Simulation summary

Pt3AgAuCu2 in P1 by EAM (force field) → volume per atom 14.2 Å³ per atom
Hf$_{10}$Ga$_6$N in P$\bar{3}$1m by MACE-MPA-0 (machine-learned potential) → volume per atom 18.1 Å³ per atom
ZrTiGe$_4$ in F222 by vdW-DF3-opt1 → volume per atom 16.8 Å³ per atom
Fe$_2$As$_2$TeSe in P$\bar{1}$ by r²SCAN → volume per atom 16.9 Å³ per atom